At the GGA-PBE level, neutral Nᵢ in manganese sulfide (I4̄m2) (periodic cell with 32 atoms) shows a net spin moment of the cell of 1 μB and a largest spin moment on one atom of 3.847 μB.

According to GGA-PBEsol, HfZr₂N₃ (C2/m) has a volume of 11.7 Å³/atom.

According to GGA-PBE, Al_Sn in ordered Sn₀.₁Ge₀.₁Si₀.₈ (R3m) (1/4 substitution) (remark: doubtful: the moment doesn't fit the electron count, so bands are partly filled on this k-mesh) has a net spin moment of the cell of 0.555 μB and a largest spin moment on one atom of 0.037 μB.

According to GGA-PBE, the (110) surface of Ti3Pd5 (P4/mmm) (9.3 Å film) has a work function of 4.37 eV.

At the PBE+D3(BJ) level, a 2D slab of ordered Cd₀.₅Zn₀.₅Cl₂ (C2/m) (1 monolayer) shows a cleavage energy of 0.20 J/m2.

According to GGA-PBE, a (100) slab of Li₃In (I4/mmm) (slab thickness = 8.4 Å) has a density of states within about 0.2 eV of the Fermi level of 0.445 states/eV per atom.

At the GGA-PBE level, neutral Si_Co (site 2 of 2) in Co₃NiSi₈ (I4/mmm) (periodic cell with 24 atoms) shows a mean outward shift of the defect site's first shell of neighbours of 0.126 Å and a largest shift of a host atom of 0.129 Å.

According to PET-OMAD-S (machine-learned potential), the (100) surface of HfMoSi (Pnma) (10.4 Å film) has a surface energy of 3.00 J/m2.